Calculated properties

crystal & space group & case & functional & density of states N(E) averaged over approximately E$_{F}$ ± 0.2 eV [states/eV per atom] \\
\hline
TiCrP & P-62m & at 20 GPa & rSCAN & 0.441 \\
WReTe4 & - & sheet & GGA-PBEsol & 0.339 \\